With r2SCAN+rVV10, we obtain for Br adsorbed on clean Cu(111), coverage 6.1 nm⁻² (0.66 nm² cell) (remark: from a provisional projection) a back-bond strength as mean ICOHP before modification, Cu–Cu bonds that stay intact at surface Cu bonding to 1 added Br of -0.86 eV and a mean ICOHP of the intact Cu–Cu back bonds after modification, for surface Cu bonded to 1 added Br of -0.82 eV.